Formula  System  Method  Remark  Product-state length of the newly formed Mo–H bond [angstrom]
methyl-terminated amorphous SiO₂ (model SiOCH, 2.8 Si-CH₃ nm⁻² and 1.4 OH nm⁻²) with MoOF₄ chemisorbed via O-H* + MoOF₄ → O-MoOF₃* + HF  reaction MoOF3* + H2 → MoHOF2* + HF, 1.45 nm² cell  r2SCAN+rVV10  one patch of a glass that a learned potential made; the reference surface relaxed to a lower form; the slab may have a lower form  1.70